DFT results

The reaction O-Ti(OiPr)3* + H2O → O-Ti(OH)(OiPr)2* + iPrOH (co-reactant's ligand exchange; following O-H* + Ti(OiPr)4 → O-Ti(OiPr)3* + iPrOH; the grafted Ti is bonded to one O and two OH of the surface) on hydroxylated α-Al2O3(0001), with 15.3 bridging OH per nm² (1.37 nm² cell) was studied in r²SCAN+rVV10, where its product bond length r(Ti–O) for the newly formed bond equals 1.88 Å.